Computed values

When orthorhombic VS [Pnma, #62] ((010)-plane biaxial strain: -2.4%) is calculated with PBEsol+DMFT, the largest lasting moment of a d shell in the paramagnet is 0.395 μB, the largest instantaneous moment of a d shell is 1.873 μB and the mass enhancement of the quasiparticles is 1.447.
When rhombohedral VSb₃S₈ [R3̄m, #166] is calculated with PBEsol+DMFT, the largest lasting moment of a d shell in the paramagnet is 1.659 μB and the largest instantaneous moment of a d shell is 2.305 μB.
When Na3Mn2BiO6 [C2] is calculated with PBEsol+DMFT, the largest lasting moment of a d shell in the paramagnet is 3.912 μB and the largest instantaneous moment of a d shell is 3.983 μB.
We ran PBEsol+DMFT on rhombohedral PdNi₅Te₆Se₂ [R3m, #160] (under 2 GPa pressure) and found that its largest lasting moment of a d shell in the paramagnet is 0.119 μB, its largest instantaneous moment of a d shell is 1.036 μB and its mass enhancement of the quasiparticles is 1.224.
When tetragonal Ti₂V₂SiGe [I4mm, #107] is calculated with PBEsol+DMFT, the largest lasting moment of a d shell in the paramagnet is 0.202 μB, the largest instantaneous moment of a d shell is 1.844 μB and the mass enhancement of the quasiparticles is 1.229.
We ran PBEsol+DMFT on tetragonal CaV₂In₄ [I4/mmm, #139] (remark: not the ground state) and found that its largest lasting moment of a d shell in the paramagnet is 2.265 μB and its largest instantaneous moment of a d shell is 2.832 μB.
When tetragonal CrZrNbN₃ [I4mm, #107] is calculated with PBEsol+DMFT, the largest lasting moment of a d shell in the paramagnet is 2.300 μB and the largest instantaneous moment of a d shell is 2.778 μB.
We ran PBEsol+DMFT on tetragonal ZrNbCr₂Ge₂ [P4mm, #99] and found that its largest lasting moment of a d shell in the paramagnet is 1.063 μB, its largest instantaneous moment of a d shell is 2.252 μB and its mass enhancement of the quasiparticles is 1.841.
We ran PBEsol+DMFT on tetragonal CoNiP [P4/nmm, #129] ((100) in-plane biaxial strain of +3%, no out-of-plane cell relaxation) and found that its largest lasting moment of a d shell in the paramagnet is 0.106 μB, its largest instantaneous moment of a d shell is 1.410 μB and its mass enhancement of the quasiparticles is 1.366.
When rhombohedral Zr₄Ir₂Co [R3̄m, #166] is calculated with PBEsol+DMFT, the largest lasting moment of a d shell in the paramagnet is 0.762 μB, the largest instantaneous moment of a d shell is 1.583 μB and the mass enhancement of the quasiparticles is 1.613.
We ran PBEsol+DMFT on Ti4CoAg8Al3 [P4/mmm] (at 8 GPa) and found that its largest lasting moment of a d shell in the paramagnet is 1.812 μB and its largest instantaneous moment of a d shell is 1.939 μB.
When MnCoZn4 [Immm] (on the lattice of MnRuZn4) is calculated with PBEsol+DMFT, the largest lasting moment of a d shell in the paramagnet is 3.245 μB and the largest instantaneous moment of a d shell is 3.411 μB.
We ran PBEsol+DMFT on tetragonal Zr₂MoGe₂ [P4/mbm, #127] ((100)-plane biaxial strain: +1%) and found that its largest lasting moment of a d shell in the paramagnet is 0.087 μB, its largest instantaneous moment of a d shell is 1.746 μB and its mass enhancement of the quasiparticles is 1.066.
We ran PBEsol+DMFT on tetragonal ScMn₂Zn₄ [I4/mmm, #139] (remark: not the ground state) and found that its largest lasting moment of a d shell in the paramagnet is 3.069 μB and its largest instantaneous moment of a d shell is 3.311 μB.
When orthorhombic CoRhPt₄ [Cmmm, #65] is calculated with PBEsol+DMFT, the largest lasting moment of a d shell in the paramagnet is 1.611 μB, the largest instantaneous moment of a d shell is 1.936 μB and the mass enhancement of the quasiparticles is 2.310.
We ran PBEsol+DMFT on NbW4 [I4/m] and found that its largest lasting moment of a d shell in the paramagnet is 0.052 μB, its largest instantaneous moment of a d shell is 1.698 μB and its mass enhancement of the quasiparticles is 1.015.
We ran PBEsol+DMFT on tetragonal La₂Ru₂GaSi [P4mm, #99] and found that its largest lasting moment of a d shell in the paramagnet is 0.060 μB, its largest instantaneous moment of a d shell is 1.464 μB and its mass enhancement of the quasiparticles is 1.043.
We ran PBEsol+DMFT on BiVF6 [R-3] (on the lattice of BiCrF6) and found that its largest lasting moment of a d shell in the paramagnet is 1.965 μB and its largest instantaneous moment of a d shell is 2.079 μB.
We ran PBEsol+DMFT on orthorhombic Ti₂N₂S [Cmc2₁, #36] (uniaxial [001] strain of -2%) and found that its largest lasting moment of a d shell in the paramagnet is 0.000 μB and its largest instantaneous moment of a d shell is 1.340 μB.
We ran PBEsol+DMFT on tetragonal Fe₂MnB₂ [P4/mbm, #127] and found that its largest lasting moment of a d shell in the paramagnet is 1.533 μB, its largest instantaneous moment of a d shell is 2.435 μB and its mass enhancement of the quasiparticles is 2.874.
When hexagonal NiAuPd₃In [P6̄m2, #187] is calculated with PBEsol+DMFT, the largest lasting moment of a d shell in the paramagnet is 0.358 μB, the largest instantaneous moment of a d shell is 1.008 μB and the mass enhancement of the quasiparticles is 1.629.
We ran PBEsol+DMFT on Y2Mo2O7 [Fd-3m] (+1.6% uniaxial strain along [001]) and found that its largest lasting moment of a d shell in the paramagnet is 1.682 μB, its largest instantaneous moment of a d shell is 2.149 μB and its mass enhancement of the quasiparticles is 4.347.
When cubic HfFe₄Zr [F4̄3m, #216] (uniaxial [001] strain of +2%) is calculated with PBEsol+DMFT, the largest lasting moment of a d shell in the paramagnet is 0.775 μB, the largest instantaneous moment of a d shell is 1.953 μB and the mass enhancement of the quasiparticles is 1.941.
When trigonal SnVS₄ [P3̄m1, #164] is calculated with PBEsol+DMFT, the largest lasting moment of a d shell in the paramagnet is 0.955 μB, the largest instantaneous moment of a d shell is 1.919 μB and the mass enhancement of the quasiparticles is 1.883.